With r²SCAN+U, we obtain for Sr₂PbMnO₆ (space group P2₁/c, No. 14) a net spin moment of 0.30 μB per atom.
Calculations on Fr₂CoF₆ (space group Fm-3m, No. 225) with HSE yield a max. abs. magnetic moment per Co atom (within atomic spheres) of 0.93 Bohr magnetons.
With r²SCAN, we obtain for Rh₅Ir₇ (space group C2/m, No. 12) an unscreened Drude ħω_p of 6.75 eV, a lowest bare plasma energy over all polarisations of 6.01 eV, a localised surface plasmon Q factor (−ε1/ε2) for 633 nm light of 0.93, a solar absorptivity of the opaque material of 20 %, a visible light transmittance of a 10 nm film of 10 % and a spectral width of the hyperbolic regime of 0.00 eV.
With r²SCAN, we obtain for Co2Ni5Ir2 (space group P-1) a volume per atom of 11.6 Å³/atom.
With r²SCAN, we obtain for K4NaF5 (space group R-3m) an electric field gradient (EFG) Vzz at sodium nuclei of 0.98 ×10²¹ V/m², a η of the EFG at Na of 0.00, a Na NQCC (absolute value) of 2.47 MHz and a highest pure quadrupole resonance frequency of sodium of 1.23 MHz.
Calculations on NaSr3IrO6 (space group R-3c) with r²SCAN yield a net spin moment of 0.00 μB per atom.
Calculations on MnHfTaO₆ (space group P4₂nm, No. 102) with r²SCAN+U yield a Hf NQCC (absolute value) of 1536 MHz, a highest pure quadrupole resonance frequency of hafnium of 329 MHz, an electric field gradient (EFG) Vzz at tantalum nuclei of -25.9 ×10²¹ V/m², a η of the EFG at Ta of 0.36, a Ta NQCC (absolute value) of 1988 MHz and a highest pure quadrupole resonance frequency of tantalum of 420 MHz.
With r²SCAN, we obtain for W10Si3B3 (space group Fmm2) an interband ε2 at 0.5 eV of 165, an interband ε2 at 0.75 eV of 91, an interband ε2 at 1 eV of 62, an interband ε2 at 1.25 eV of 41, an interband ε2 at 1.5 eV of 33 and an interband ε2 at 2 eV of 21.
Calculations on CdOsBr₆ (space group C2/m, No. 12) with HSE yield a computed smallest valence-to-conduction band separation at the same k-point of 1.74 eV.
Calculations on HgMnCl₄ (space group R-3m, No. 166) with r²SCAN+U+rVV10 yield a volume per atom of 24.2 Å³/atom.
With r²SCAN+rVV10, we obtain for BaSn₂O₃ (space group Pca2₁, No. 29) a mean Ba Bader volume of 25.1 Å³, a mean Sn Bader volume of 23.0 Å³ and a mean O Bader volume of 15.5 Å³.
Calculations on Ba₂ZnGa₄Ge₃ (space group P-4m2, No. 115) with r²SCAN yield a CIELAB lightness L* of 81, a CIELAB a* (+ red, − green) of 2, a b* of 0.00 and a CIELAB chroma of 2.